TiRe3 (space group Immm, no. 71) was studied in r2SCAN meta-GGA, where its mass density equals 16.99 g cm⁻³, its signed distance to the hull of all other phases (positive above) equals 56 meV per atom, its cohesive energy per atom equals 7.11 eV atom⁻¹ and its density of states at the Fermi energy equals 0.61 per eV per atom.
the CuGeSbSe(0001) surface (space group R3m, no. 160) was studied in the study of adsorption in BEEF-vdW (on RPBE's structures), where its Bayesian error estimate for the COOH adsorption energy (BEEF-vdW) equals 0.22 eV, its spread of the binding energy difference between adsorbed COOH and HCOO across the BEEF-vdW ensemble equals 0.11 eV and its Bayesian error estimate for the HCOO adsorption energy (BEEF-vdW) equals 0.26 eV.
Within r2SCAN meta-GGA, the Ti3Ni4Ga2(0001) surface (space group R-3m, no. 166) (spin-restricted) is found to have a work function of 2.89 eV.
Within DD-RSH-CAM with spin-orbit coupling, Ag2BeGeSe4 (space group I-4) is found to have a theoretical band gap E_g of 2.00 eV.
BaCu2Ge (space group P63/mmc) was studied in r2SCAN meta-GGA, where its net magnetic moment μ equals 0.00 Bohr magnetons per atom.
the ZrTiMo(121) surface (space group Imma, no. 74) was studied in r2SCAN meta-GGA, where its surface formation energy equals 2.11 J/m^2.
Within HSE06 hybrid DFT, RbAgBi2O4 (space group C2/m, no. 12) is found to have a theoretical lowest direct bandgap of 3.11 eV and a theoretical E_g (with SOC) of 2.89 eV.
BaAl2Ti2O8 (space group P-3, no. 147) was studied in r2SCAN meta-GGA, where its mass density equals 3.24 g cm⁻³, its signed distance to the hull of all other phases (positive above) equals 60 meV per atom and its cohesive energy per atom equals 6.48 eV atom⁻¹.
Pt3P2S8 (space group P-3m1, no. 164) was studied in HSE06 hybrid DFT, where its theoretical band gap E_g equals 2.87 eV.
Interstitial F in Sc2Rh6P (space group Fm-3m) was studied in DFT (PBEsol), where its F binding energy (one added atom) equals 0.62 eV, its effective volume of one added fluorine atom equals 8.8 Å^3 and its difference in total cell magnetic moment (with minus without one interstitial F atom) equals 0.00 μB.
Within r2SCAN meta-GGA, Ta2TeS3 (space group P3m1, no. 156) is found to have a ΔE_f of -0.97 eV atom⁻¹.
The (103) surface of V3Mn2Ru (space group P4/mmm) was studied in r2SCAN meta-GGA, where its E_ad (intact H2O, r2SCAN) equals -0.79 eV.
KEr2CuSe4 (space group Cmcm, no. 63) was studied in r2SCAN meta-GGA (remark: 4f levels left out), where its theoretical band gap E_g equals 1.15 eV.
Within r2SCAN meta-GGA, Hf3GeC2 (space group P63/mmc, no. 194) (face: (1 0 0)) is found to have a minimum surface energy among terminations of the (100) plane of 2.00 J/m^2 and an electron work function ϕ of the (100) facet in its energetically favoured termination of 3.81 eV.
Within r2SCAN meta-GGA, W5MnB18 (space group P3m1, no. 156) is found to have a mass density of 8.97 g cm⁻³, a signed distance to the hull of all other phases (positive above) of 56 meV per atom, a cohesive energy per atom of 6.69 eV atom⁻¹ and a density of states at the Fermi energy of 0.15 per eV per atom.
Within r2SCAN meta-GGA, LiMgF3 (space group R3c, no. 161) is found to have a volume of 9.9 Å3/atom.